Simulation summary

| crystal | symmetry | case | functional | total energy per atom referenced to zero strain [meV/atom] | average of the two in-plane principal stresses (tension taken as positive) [GPa] |
|---|---|---|---|---|---|
| monoclinic Ga4NP3 | Cm | +2.4% biaxial strain in the (010) plane | GFN1-xTB (tight binding) | 10.29 | 3.297 |